| Formula | Symmetry | Case | Method | Remark | Result |
|---|---|---|---|---|---|
| NbAs | I41md | free-standing 1.21 nm thick (100) film, 7 atomic layers | PBEsol on rescaled r²SCAN geometries | functionals differ widely on its moments | density of states at the Fermi level 0.579 states/(eV atom) |
| gaseous Zr(SH)2⁺ | - | doublet, cation of: bis(sulfanyl)zirconium | ωB97X-D3(BJ) | - | Hirshfeld charge of the zirconium atom 0.91 e; least positive Hirshfeld charge on one sulfanyl ligand 0.03 e; most positive Hirshfeld charge on one sulfanyl ligand 0.06 e; integrated spin density on the Zr atom (Hirshfeld partitioning) 0.96; lowest Hirshfeld spin population on one sulfanyl ligand 0.00; highest Hirshfeld spin population on one sulfanyl ligand 0.04 |
| diamond-cubic Ge | Fd-3m | interstitial N, with the pure elements as reservoirs | rev-vdW-DF2 with HSE06 band edges | an unsure finite-size correction; a lower state may be missing; not checked against measurements | midgap formation energy 2.55 eV; ground-state defect charge for EF − EV = Eg/2 -1 e |
| cubic Mo | Im3̄m | Te_Mo at the unstable stacking fault along the 1/2[111̄] slip path on (112) | r²SCAN | not checked against measurements | segregation energy at the site closest to the fault plane (negative = bound) -1.208 eV |
| perovskite SrTiO3 | - | (110) film clamped to the lattice of LaNiO3, space group Imm2, pseudocubic axes a ≤ b | r²SCAN+rVV10 | this method missed its lab check; functionals disagree on whether it's polar; the cell is polar, so this may be a frozen ferroelectric's response; r2SCAN+rVV10 missed a lab check of how strain shifts anatase's soft mode; omits the quantum motion that keeps real SrTiO3 non-polar | frequency of the soft mode polarized along a 44 cm^-1; soft-mode wavenumber along b 44 cm^-1; wavenumber of the soft transverse optical phonon polarised along c 158 cm^-1; a-axis soft-mode contribution normalized to the a-axis ionic dielectric constant 0.77; fractional soft-mode contribution to ε_ion along b 0.77; soft-mode fraction of the ionic dielectric constant along c 0.18 |
| *CH₃Cl → *CH₃ + *Cl on the Al/Ir-terminated IrAl(110) facet | - | - | RPBE//rev-vdW-DF2 | - | transition-state energy referenced to the vapor-phase reactant 1.07 eV |
| α-Al₂O₃ (0001), clean surface | - | reaction Al* + 3 Hhfac(g) → Al vacancy holding 3 H + Al(hfac)3(g) at a top Al atom (originally bonded to 3 O), 1.37 nm² slab cell | RPBE//r²SCAN+rVV10 | r2SCAN+rVV10 missed its lab check on which materials etch | overall reaction energy per atom removed -2.31 eV |
| (100) surface of Si₀.₅Ge₀.₅ in the 2×1 reconstruction with one F at each end of every dimer | - | etch step F2(g) → F (on a further Si) + F (on the site's own Si and its neighbour Ge), with the surface's Si-Ge parted (the first reaction of F2 near the Si-Si back bond of (*Ge)(*GeF)(*Si)SiF), at a site with one Si that starts bonded to F at 1.59, Si at 2.35, Ge at 2.39 and Ge at 2.47 Å, 1.22 nm² cell | r²SCAN+rVV10 | one random arrangement of the alloy; the saddle may be that of another motion | TS bond distance of the F–F bond cleaved in the reaction 1.40 Å |
| substitutional Cl at the O site in low-density amorphous InGaZnO₄ (ρ = 4.75 g/cm³) | - | at an O site with original bond lengths of 1.95, 2.00 and 2.05 Å (Zn–O) and 2.06 Å (In–O) | r²SCAN | a learned potential made the glass; not checked against measurements; one site in one model; includes a lasting rearrangement of the glass; in a larger cell the conduction band may take its electrons | Ec − ε(1+/1−) -0.33 eV |
| clean CoSi₂(111) surface with Si–Co–Si trilayer termination | - | reacted BF3 (split into BF2 (on Co) and F (on Si)), areal coverage of 0.91 per square nanometer | r²SCAN on r²SCAN+rVV10 geometries | other products may be lower | work function of the adsorbate-covered surface 5.71 eV |
| gaseous WFCl3⁺ | - | doublet, cation of: trichlorofluorotungsten | ωB97X-D3(BJ) | - | W–F distance 1.802 Å; center–ligand internuclear distance R(W–Cl) 2.174 Å; smallest angle subtended at tungsten by two bonded chlorine atoms 106 degrees; widest angle at tungsten between two W–Cl bonds 111 degrees; smallest Cl–W–F bond angle 106 degrees; largest chlorine–tungsten–fluorine bond angle 123 degrees |
| HI adsorbed on bare Co(0001) | - | coverage 1.19 per nm², intact | RPBE | the same calculation in r2SCAN+rVV10 missed its lab check; at best metastable, as a reacted form is lower in r2SCAN+rVV10 | adsorption energy (negative if bound) 0.01 eV |